Simulation summary

At the HSE03 level, a neutral Sn vacancy (6-fold site) in spinel Sn3N4 (Fd-3m) (28-atom cell) shows a calculated HOMO-LUMO gap of 0.000 eV, a M_tot per cell of 4 Bohr magnetons and a maximum atom-resolved spin moment of 0.537 Bohr magnetons.
At the PBEsol+D3(BJ) level, V_{Ag}^× in tetragonal Ag2CdO4 (I4_1/amd) (simulation box of 28 atoms) shows a calculated HOMO-LUMO gap of 0.000 eV.
According to optB86b-vdW, trigonal Ge7Si4Sn (P3m1) has a calculated HOMO-LUMO gap of 0.000 eV.
According to AM05, P_{Si} in rhombohedral ordered Ge0.875Si0.125 (R3m) (sublattice concentration 1/4) has a calculated HOMO-LUMO gap of 0.000 eV.
At the DFT-LDA level, Te_{Ge}^× (next to 6 Te) in trigonal Ge2SeSnTe2 (P3m1) (simulation box of 24 atoms) (remark: doubtful: the moment doesn't fit the electron count, so bands are partly filled on this k-mesh) shows a calculated HOMO-LUMO gap of 0.000 eV.
At the DFT (PBEsol) level, Si substituting for N in wurtzite InN (P63mc) (25% Si) shows a calculated HOMO-LUMO gap of 0.000 eV.
According to DFT-LDA, Sn_{Sb} in rhombohedral AsGa4P2Sb (R3m) (sublattice concentration 1/4) has a calculated HOMO-LUMO gap of 0.000 eV.
According to LAK, S_{i}^× in tetragonal SSiZr (P4/nmm) (-2.4% biaxial strain in the (001) plane, 24-atom supercell) has a calculated HOMO-LUMO gap of 0.000 eV.
According to DFT-LDA, Te_{In}^× in trigonal ordered In0.25Ga0.75Te (P3m1) (simulation box of 32 atoms) has a calculated HOMO-LUMO gap of 0.000 eV.
According to LAK, Sn substituting for Ga in GaAl3As3Bi (R3m) (1 in 4) has a calculated HOMO-LUMO gap of 0.000 eV.
At the DFT-LDA level, a neutral H interstitial in graphite (C) (P63/mmc) (36-atom cell) (remark: doubtful: the moment doesn't fit the electron count, so bands are partly filled on this k-mesh) shows a calculated HOMO-LUMO gap of 0.000 eV.
At the DFT-LDA level, Cd_{In} (next to 2 As and 2 Sb) in orthorhombic Al2AsIn2Sb3 (Pmm2) (sublattice concentration 1/8) shows a calculated HOMO-LUMO gap of 0.000 eV.
At the PBE+D3(BJ) level, Hg_{Al} in trigonal AlGaPSb (P3m1) (dopant: Hg, 11.1%) shows a calculated HOMO-LUMO gap of 0.000 eV.
According to DFT (PBE), PbSnSe2 (P4/nmm) has a calculated HOMO-LUMO gap of 0.000 eV.
At the mBJ level, hexagonal As2S3Y4 (P-6m2) shows a calculated HOMO-LUMO gap of 0.000 eV.
According to DFT (PBE), N_{O} (next to 3 Cd and 1 Zn) in trigonal ordered Cd0.5Zn0.5O (P3m1) ((0001) biaxial strain ε∥ = -2.4% (ordered-cell indexing), 12.5% N) has a calculated HOMO-LUMO gap of 0.000 eV.
At the r2SCAN+rVV10 level, Cl substituting for Se (6-fold site) in Sb4Se3Te3 (C2/m) (16.7% Cl) shows a calculated HOMO-LUMO gap of 0.000 eV.
At the DFT (PBEsol) level, a neutral P-on-As antisite (next to 4 In) in In4GaP3As2 (Cm) (30-atom cell) shows a calculated HOMO-LUMO gap of 0.000 eV.
At the DFT (PBEsol) level, trigonal AsIn6Sb5 (P3m1) shows a calculated HOMO-LUMO gap of 0.000 eV.
According to PBEsol+D3(BJ), Sb_{Ga}^× in GaSb-I (simulation box of 32 atoms) has a calculated HOMO-LUMO gap of 0.000 eV.
At the r2SCAN meta-GGA level, Sn_{i}^× in monoclinic S8Sn2TiZr (C2/m) (simulation box of 24 atoms) shows a calculated HOMO-LUMO gap of 0.000 eV.
According to PW91, trigonal Cd2HgSeTe2 (P3m1) has a calculated HOMO-LUMO gap of 0.000 eV.
At the revTPSS level, In3GaAlN5 (R3m) shows a calculated HOMO-LUMO gap of 0.000 eV.
At the DFT (PBEsol) level, Bi_{Sn} (site 4 of 5) in trigonal ordered Sn0.3125Ge0.6875 (P3m1) (dopant: Bi, 20%) shows a calculated HOMO-LUMO gap of 0.000 eV.